optPBE-vdW gives MgAlAsO (space group No. 29) a CBM effective mass of 0.18 m_0.
r²SCAN+D3(BJ)-ATM gives YAgSe2 (space group No. 12) (remark: doubtful) a CBM effective mass of 0.83 m_0.
M06-SX predicts that Ga4NPSbAs (space group No. 82) has a CBM effective mass of 0.11 m_0.
DFT (PBEsol) gives Ba2Sn3O8 (space group C2/m) a CBM effective mass of 0.37 m_0.
SOGGA predicts that ScAgS2 (space group No. 156) has a CBM effective mass of 0.86 m_0.
HSE06 hybrid DFT gives Al2CS (space group No. 122) a CBM effective mass of 0.31 m_0.
r2SCAN meta-GGA predicts that Au2Ga2TeSe3 (space group No. 5) has a CBM effective mass of 0.07 m_0.
HSE06+D3(BJ) gives Y2GeBr2 (space group No. 166) a CBM effective mass of 0.33 m_0.
vdW-DF3-opt2 predicts that Be3SO2 (space group No. 36) has a CBM effective mass of 0.75 m_0.
r²SCAN+rVV10 gives HfPt4S10 (space group No. 12) a CBM effective mass of 0.53 m_0.
TASK gives NaAgAl2S2Te2 (space group C2) a CBM effective mass of 0.29 m_0.
mBEEF predicts that ScIn3Se6 (space group No. 160) has a CBM effective mass of 0.33 m_0.
DFT (PBEsol) gives CsF3 (cesium trifluoride) (space group No. 166) (remark: doubtful) a CBM effective mass of 1.78 m_0.
BEEF-vdW gives Sc2AlIn3Se6 (space group No. 8) (remark: doubtful: the cells may differ in a second way, such as a distortion that only some of them made, so their differences needn't come from the stated change) a CBM effective mass of 0.55 m_0.
DFT-LDA predicts that TiSiC2 (space group P-4m2) (remark: doubtful: the gap is so narrow that the bands may be inverted) has a CBM effective mass of 0.46 m_0.
DFT-LDA predicts that NaSrP (space group No. 189) has a CBM effective mass of 0.25 m_0.
r²SCAN-L gives TlCaRhI6 (space group No. 149) a CBM effective mass of 0.89 m_0.
r2SCAN meta-GGA predicts that NaZnSeH (space group No. 166) has a CBM effective mass of 0.21 m_0.
DFT (PBEsol) predicts that LiScSSe (space group No. 156) has a CBM effective mass of 0.98 m_0.
SCAN+rVV10 predicts that Mg2BeHgTe4 (space group P-42m) (remark: doubtful) has a CBM effective mass of 0.13 m_0.
r2SCAN meta-GGA predicts that GaVO4 (gallium vanadate) (space group No. 82) has a CBM effective mass of 2.02 m_0.
r²SCAN+D3(BJ) predicts that Ga2Al2P3Sb (space group C2) (remark: doubtful) has a CBM effective mass of 0.30 m_0.
AM05 predicts that ordered Sr0.5Ca0.5Se3 (space group No. 81) has a CBM effective mass of 0.49 m_0.
HSE06 hybrid DFT gives SrSeF6 (space group C2/m) (remark: doubtful) a CBM effective mass of 1.20 m_0.
MS0 predicts that Cs2HfCl2I4 (space group No. 12) (remark: doubtful) has a CBM effective mass of 1.74 m_0.
DFT (PBEsol) gives AgBiF4 (space group No. 123) a CBM effective mass of 0.48 m_0.
DFT (PBEsol) predicts that La4Ga4O4Se3S5 (space group No. 6) has a CBM effective mass of 0.71 m_0.
DFT-LDA predicts that Ba2LuVO6 (space group No. 225) has a CBM effective mass of 0.79 m_0.
HSE06 hybrid DFT predicts that K2SnH6 (space group No. 225) has a CBM effective mass of 0.39 m_0.
HSE06+D3(BJ) predicts that HfSnSSe3 (space group Cm) (remark: doubtful) has a CBM effective mass of 0.38 m_0.
DFT-LDA gives YGaO3 (space group No. 161) a CBM effective mass of 0.48 m_0.
DFT (PBEsol) predicts that Fr2Ga2As2O (space group C2/m) has a CBM effective mass of 0.24 m_0.